According to harmonic transition-state theory on RPBE//rev-vdW-DF2, the reaction Rh(MeCp)(chd)* → Rh(cyclo[CH2CHCHCHCHCH])(MeCp)* + H* on Rh(111) precovered with 1.3 (MeCp) per nm² (1.57 nm² cell, chd: 1,3-cyclohexadiene) (remark: may be too fast, as any rise to the separated fragments isn't counted; the reactant is unbound in this method, so this means little) has a log10 of the forward rate constant in s⁻¹ (200 °C) of 6.1, a log10 of the forward rate constant in s⁻¹ (300 °C) of 7.3 and a log10 of the forward rate constant in s⁻¹ (400 °C) of 8.1.

At the harmonic transition-state theory on rev-vdW-DF2 level, the reaction Rh(cyclo[CCHCHCHCH])(CO)2* → Rh(CO)2* + cyclo[CCHCHCHCH]* on Si-terminated MnP-type RhSi(011) (axes b < a < c) (remark: this method missed its lab check on barriers; an adsorbate's ring lies on the surface, and has nearly left its metal) shows a log10 of the forward rate constant in s⁻¹ (200 °C) of 6.8, a log10 of the forward rate constant in s⁻¹ (300 °C) of 7.9 and a log10 of the forward rate constant in s⁻¹ (400 °C) of 8.7.